[r2SCAN+rVV10] bare Ir(111), surface Ir atom (bonded to 9 Ir, and to Si of the adsorbate; 0.1 Å above the adsorbate-free surface's top heavy atom) beside reacted SiH3 (split into SiH (on Ir) and 2 × H (on Ir)), coverage 0.98 per nm² (remark: other products may be lower): shortest Ir–Ir bond length = 2.64 angstrom, max. Ir-Ir bond distance = 2.88 angstrom, Ir–Si(ads) bond length = 2.28 angstrom